orthorhombic LaAuAl intermetallic (Imm2) was studied in PET-OMat-S (machine-learned potential), where its bulk modulus equals 67 GPa.

Nb2V4N3 (C2) was studied in r2SCAN meta-GGA, where its density of states within about 0.4 eV of the Fermi level equals 0.563 states/eV per atom, its highest zone-centre vibration of the computed cell equals 705.7 cm⁻¹ and its energy of mixing from Nb2N and V2N in the P-31m structure equals 63.18 meV/atom.

orthorhombic Hf₆Mo₃TlIn₂ intermetallic (Cmmm) was studied in r2SCAN meta-GGA, where its calculated band gap equals 0.00 eV.

hexagonal MoS₂ (molybdenum sulfide) (P6₃mc) was studied in PBEsol+DMFT, where its largest lasting moment of a d shell in the paramagnet equals 0.107 μB, its largest instantaneous moment of a d shell equals 1.782 μB and its mass enhancement of the quasiparticles equals 1.098.